When the (V(Hf) + F(O)) complex in zircon-type hafnium silicate (charge -1, atom: O with 1 O at 1.49 Å and 1 Si at 1.70 Å, 1.9 Å from the defect) is calculated with HSE06 ΔSCF on r2SCAN geometries (remark: such values missed their lab check), the O 1s core-level shift (CLS) referenced to the ideal bulk crystal is 1.87 eV.

We ran r2SCAN ΔSCF on r2SCAN+rVV10 geometries on an O atom (in CO; bonded to C; one of 2 alike) of the adsorbed product of the step Co(C5H5)(CO)* → Co(C5H5)* + CO* (earlier: CoCp(CO)2 dissociates at its bond to CO) on bare Cu(111) (coverage 1.14 per nm²) (remark: not checked against measurements; may be in another magnetic state; the product may have lower forms) and found that its ΔE_B(O 1s) + Φ(adsorbate-free surface), relative to gaseous (C5H5)Co(CO)2, O bonded to C is -2.81 eV, its initial-state part of the O 1s shift (relative to O bonded to C in gaseous CoCp(CO)2, after adding the adsorbate-free surface's work function) is 0.61 eV and its final-state (screening) part of the O 1s shift (relative to O bonded to C in gaseous CoCp(CO)2, after adding the adsorbate-free surface's work function) is -3.42 eV.

When a hydroxyl's O at interstitial H (charge -1; with two electrons trapped on metals) in amorphous In-Ga oxide (In:Ga = 1:2) is calculated with LAK ΔSCF on r2SCAN geometries (remark: a learned potential made the glass; without the cell's charged background, about 0.2 eV higher per unit of positive charge; some sites may ionize in a larger cell; some sites aren't minima in HSE06; most sites include a lasting rearrangement of the glass; most sites are probably less stable than at charge +1), the mean O 1s binding-energy shift of the 11 sites coordinated by 1 In and 1 Ga, referenced to the mean for O in the defect-free film is 0.97 eV and the mean O 1s binding-energy shift of the 7 sites coordinated by 1 In and 2 Ga, referenced to the mean for O in the defect-free film is 1.17 eV.

We ran HSE06 ΔSCF on an O atom (bonded to 1 H at 0.97 Å and 2 In at 2.11 to 2.20 Å; bonded to the added H; 3.0 Å into the amorphous In2O3 from the interface) at an In vacancy with added 3 H (charge 0; 3.4 Å into the amorphous In2O3 from the interface) in a stack of a-HfO₂/a-In₂O₃ stack (remark: atoms' shifts narrowly missed their lab check; one small model of the interface; includes a wider rearrangement of the stack) and found that its core-level shift (CLS) of O 1s from its mean binding energy inside the pristine (defect-free) amorphous In₂O₃ is 1.23 eV.

We ran r2SCAN ΔSCF on an O atom (bonded to 3 Hf at 1.99 to 2.19 Å; 2.2 Å from the defect's centre; 3.6 Å into the amorphous HfO2 from the electrode's outer plane) at interstitial F (1.7 Å into the amorphous HfO2 from the electrode's outer plane) in a stack of TiN(001)/a-HfO₂/TiN(001) stack (remark: atoms' shifts narrowly missed their lab check; one small model of the interface; the stack has a lower, rebuilt form; includes a wider rearrangement of the stack; atoms move off their sites) and found that its O 1s CLS vs. the same atom with the defect absent is -0.19 eV.

We ran LAK ΔSCF on r2SCAN geometries on an O atom (neighbours Zn at 1.91 Å (which has 4 O), Zn at 1.93 Å (4 O), In at 2.12 Å (4 O); 2.85 Å from the defect) at an O vacancy holding two H (charge 0; as two H on metals; the missing O was bonded to 2 In, 1 Ga and 1 Zn; nearest metals Zn at 2.1 Å, Ga at 2.1 Å, In at 2.2 Å, In at 2.3 Å and In at 3.4 Å) in amorphous In-Ga-Zn oxide (In:Ga:Zn = 5:1:3) (remark: not checked against measurements; a learned potential made the glass) and found that its ΔE_B(O 1s) with respect to the pristine-film O average is -0.77 eV.

When an O atom (bonded to 1 Al at 1.76 Å and 2 Zn at 1.91 to 1.95 Å; bonded to the added Al; 5.5 Å into the amorphous InGaZnO4 from the other interface) at Al on Ga's site with added H (charge +1; 6.3 Å into the amorphous InGaZnO4 from the interface) in a stack of amorphous SiO2 on amorphous InGaZnO4 (model 2) is calculated with PBEsol ΔSCF on HSE06 geometries (remark: atoms' shifts narrowly missed their lab check; one small model of the interface; includes a wider rearrangement of the stack), the O 1s CLS vs. the same atom with the defect absent is 0.03 eV, the O 1s core-level shift in the initial-state approximation, with respect to the same atom in the absence of the defect is -0.30 eV and the core-hole screening contribution to the O 1s shift with respect to the same atom in the absence of the defect is 0.33 eV.

We ran HSE06 ΔSCF on r2SCAN geometries on the (Ta(Zr) + Ge(Zr)) complex in monoclinic zirconia (charge +1, atom: O with 1 Ge at 1.93 Å, 1 Ta at 2.11 Å and 1 Zr at 2.22 Å, 1.9 Å from the defect) (remark: such values missed their lab check) and found that its oxygen 1s core-electron binding energy minus its value at the same site in the defect-free lattice is 0.60 eV and its O 1s core-level binding energy shift relative to the average over O sites in the perfect crystal is 0.35 eV.